DFT results

Crystal	System	Functional	Remark	Transition level above valence band of 4H-SiC (+2/+1) [eV]
C dangling bond (backed by three Si, a C adatom over a second-layer C) with N in place of the C near the interface of SiO2 on the polar faces of 4H-SiC	0.4 Å into the amorphous SiO2 from interface 1, the Si face, (0001), of 4H-SiC against SiO2	r²SCAN	one site in one model; the same calculation in HSE06 missed its lab check	0.19